DFT results

## O vacancy with 2 N in place of 2 O beside it near the interface of Al2O3 on cation-terminated In0.5Ga0.5As(001), d = 0.1 Å into In0.5Ga0.5As, measured from interface 1 (Al2O3 on the upper, cation-terminated (001) face of In0.5Ga0.5As)
TASK results
remark: one site in one model; one charge is only metastable; the same calculation in HSE06 missed its lab check
(+2/+1) charge transition level above the VBM of In0.5Ga0.5As: -0.88 eV
(+2/0) charge transition level above the VBM of In0.5Ga0.5As: -0.86 eV
(+1/0) charge transition level above the VBM of In0.5Ga0.5As: -0.84 eV